Computed values

orthorhombic Li2CuAsO4 (Pmn21) by PBEsol => magnetic moment 0.0 μB per atom